DD-r2SCAN predicts that the point defect Ru_Ga in wurtzite GaN (space group P63mc) (total magnetization (μB): 3 for q = 0, 4 for q = -1, metastable minimum for q = 0) (remark: a lower electronic state was found; the spin is unsure; the carrier changes its orbital on the way; such barriers missed their lab check, and real ones can be far lower) has a Marcus barrier for electron capture in charge state 0 of 0.03 eV and a hole capture barrier from Marcus theory (initial charge state -1) of 1.08 eV.
DFT (r2SCAN) predicts that the point defect Ca_Si in 4H-SiC (k configuration on the Si sublattice, M(q = 0) = 2 μ_B, M(q = -1) = 1 μ_B) (remark: the spin is unsure; such barriers missed their lab check, and real ones can be far lower) has a Marcus barrier for electron capture in charge state 0 of 2.17 eV and a hole capture barrier from Marcus theory (initial charge state -1) of 0.24 eV.
HISS predicts that the point defect Pt_Si in diamond cubic Si (total spin moment of 0 μB in the 0 charge state and 1 μB in the -1 charge state) (remark: the spin is unsure; the carrier changes its orbital on the way; such barriers missed their lab check, and real ones can be far lower) has a Marcus barrier for electron capture in charge state 0 of 0.09 eV.
HISS predicts that the point defect V_Hf in o-HfO2 (space group Pca21) (total magnetization (μB): 0 for q = -2, 1 for q = -3, metastable minimum for q = -2) (remark: a lower electronic state was found; one charge is never the lowest (negative U); the carrier changes its orbital on the way; one vibration describes it poorly; such barriers missed their lab check, and real ones can be far lower) has a Marcus barrier for electron capture in charge state -2 of 0.03 eV, a classical hole-capture energy barrier from the crossing of the configuration-coordinate curves, initial charge -3 of 0.23 eV and a hole capture barrier from Marcus theory (initial charge state -3) of 0.23 eV.
hybrid DFT (HSE06) gives the V_O-H_i associate in β-Ga2O3 (O site with 3 Ga ligands, mean bond length 1.91 Å, net spin moment 1 μB when the charge is +2 and 0 μB when it is +1, metastable geometry at charge +2) (remark: one charge is never the lowest (negative U); the pair isn't bound at some charges; from an extrapolated curve; such barriers missed their lab check, and real ones can be far lower) a Marcus barrier for electron capture in charge state +2 of 1.66 eV.
DD-r2SCAN gives Al on Si's site in HfSiO4 (space group I41/amd) (net spin 1 μB at charge 0 and 0 μB at charge -1) (remark: the same atoms are lower as another defect; the carrier changes its orbital on the way; such barriers missed their lab check, and real ones can be far lower) a hole capture barrier from Marcus theory (initial charge state -1) of 0.00 eV.
HISS gives the point defect Zn_Si in quartz (SiO2) (space group P3221) (total spin moment of 2 μB in the +2 charge state and 1 μB in the +1 charge state) (remark: it has rearranged away from the named sites; the same atoms are lower as another defect; the spin is unsure; the carrier changes its orbital on the way; a real capture probably passes through an excited state; such barriers missed their lab check, and real ones can be far lower) a hole capture barrier from Marcus theory (initial charge state +1) of 0.11 eV.
hybrid DFT (HSE06) predicts that the point defect Os_Si in beta-Si3N4 (total spin moment of 1 μB in the +1 charge state and 0 μB in the 0 charge state) (remark: such barriers missed their lab check, and real ones can be far lower) has a hole capture barrier from Marcus theory (initial charge state 0) of 0.26 eV.
hybrid DFT (HSE06) predicts that Pt on Hf's site in HfZrO4 (space group Pc) (net spin 1 μB at charge -3 and 0 μB at charge -4) (remark: it has rearranged away from the named sites; one charge is never the lowest (negative U); one vibration describes it poorly; the host also self-traps holes; such barriers missed their lab check, and real ones can be far lower) has a hole capture barrier from Marcus theory (initial charge state -4) of 0.83 eV.
DFT (r2SCAN) predicts that the point defect V_As in zinc-blende GaAs (space group F-43m) (total spin moment of 0 μB in the +1 charge state and 1 μB in the 0 charge state) (remark: one charge is never the lowest (negative U); the carrier changes its orbital on the way; such barriers missed their lab check, and real ones can be far lower) has a Marcus barrier for electron capture in charge state +1 of 0.00 eV, a classical hole-capture energy barrier from the crossing of the configuration-coordinate curves, initial charge 0 of 0.19 eV and a hole capture barrier from Marcus theory (initial charge state 0) of 0.04 eV.
DFT (r2SCAN) gives the point defect Ti_Ge in diamond-cubic Ge (space group Fd-3m) (total magnetization (μB): 1 for q = -1, 2 for q = -2, metastable minimum for q = -1) (remark: it has rearranged away from the named sites; a lower state was found; one charge would lose its carrier to a band; the carrier changes its orbital on the way; this level is far from its measurements; such barriers missed their lab check, and real ones can be far lower) a Marcus barrier for electron capture in charge state -1 of 0.39 eV and a hole capture barrier from Marcus theory (initial charge state -2) of 1.98 eV.
DD-r2SCAN gives a vacancy of O in hexagonal La2O3 (space group P-3m1) (on the O site with 6 La neighbours at a mean 2.73 Å, net spin 0 μB at charge +2 and 1 μB at charge +1, in a metastable form at charge +2) (remark: such barriers missed their lab check, and real ones can be far lower) a Marcus barrier for electron capture in charge state +2 of 0.65 eV.
hybrid DFT (HSE06) predicts that the V_Si-F_i associate in zinc-blende SiGe (space group F-43m) (ordered alloy, total magnetic moment 0 μB for q = +1 and 1 μB for q = 0) (remark: the same atoms are lower as another defect; the carrier changes its orbital on the way; such barriers missed their lab check, and real ones can be far lower) has a Marcus barrier for electron capture in charge state +1 of 0.53 eV, a classical hole-capture energy barrier from the crossing of the configuration-coordinate curves, initial charge 0 of 0.04 eV and a hole capture barrier from Marcus theory (initial charge state 0) of 0.04 eV.
HISS predicts that the point defect V_Al in α-Al2O3 (space group R-3c) (total spin moment of 3 μB in the 0 charge state and 2 μB in the -1 charge state) (remark: the spin is unsure; the carrier changes its orbital on the way; such barriers missed their lab check, and real ones can be far lower) has a hole capture barrier from Marcus theory (initial charge state -1) of 0.04 eV.
DD-r2SCAN predicts that the Sn_Ga-H_i associate in InGaZnO4 (space group P2/m) (cation-ordered structure, total magnetic moment 1 μB for q = +1 and 0 μB for q = 0, metastable configuration at q = 0) (remark: one charge is never the lowest (negative U); the pair isn't bound at some charges; one vibration describes it poorly; from an extrapolated curve; such barriers missed their lab check, and real ones can be far lower) has a Marcus barrier for electron capture in charge state +1 of 0.03 eV and a hole capture barrier from Marcus theory (initial charge state 0) of 0.58 eV.
DD-r2SCAN gives the point defect Re_Zr in m-ZrO2 (total spin moment of 2 μB in the +1 charge state and 3 μB in the 0 charge state) (remark: a lower electronic state was found; the host also self-traps holes; such barriers missed their lab check, and real ones can be far lower) a hole capture barrier from Marcus theory (initial charge state 0) of 0.44 eV.